Calculated properties

We ran r²SCAN+rVV10 on an Al atom (bonded to 3 Cl, and to O of the surface) of intact adsorbed AlCl3 on TiN(111) covered by 2/3 ML O + 1/3 ML OH, both on the N sites that continue the bulk lattice (adsorbate coverage of 1.08 per nm²) (remark: an idealized termination) and found that its r(Al-Cl) is 2.15 angstrom, its Al(adsorbate)-O(surface) bond distance is 1.81 angstrom and its z coordinate relative to the highest non-hydrogen atom of the slab without adsorbate is 1.9 angstrom.